Crystal  Space group  System  Method  Remark  log₁₀(N_vac/N_host) for a trapped I fraction of 0.5 at T = 100 °C  log₁₀(N_vac/N_host) for a trapped I fraction of 0.5 at T = 400 °C  log₁₀(N_vac/N_host) for a trapped I fraction of 0.5 at T = 800 °C
platinum dialuminide (PtAl₂)  Fm-3m  iodine trapped by the aluminum vacancy  PBEsol on rescaled r2SCAN geometries  not checked against measurements; the lowest interstitial has a host atom off its site, which may take a high barrier to reach; in the undisturbed crystal it would dissolve less, bind to vacancies much more strongly and perhaps move faster  -22.1  -12.0  -7.3